Calculated properties

1. GdFrTe<sub>4</sub> (space group No. 125): r2SCAN+rVV10 ΔE to next VB (same spin) 0.64 eV
2. CGGG garnet: r2SCAN ⟨V<sub>Bader</sub>⟩(Ca) 11.1 Å^3, ⟨V<sub>Bader</sub>⟩(Ga) 6.9 Å^3, ⟨V<sub>Bader</sub>⟩(Ge) 7.9 Å^3, ⟨V<sub>Bader</sub>⟩(O) 13.3 Å^3